Calculated properties

r2SCAN run on θ-CuAl2, zirconium-on-aluminum substitution, with 3.12% zirconium (remark: doubtful: the result may have an error that comes from the set-up or the analysis) finished: mean distance from the doped site to its 15 nearest neighbours = 3.044 Å
r2SCAN run on phi-AgIn2 (I4/mcm), Li substituting for In, 1 in 16 finished: mean distance from the doped site to its 15 nearest neighbours = 3.320 Å, change in volume per atom = -1.228 %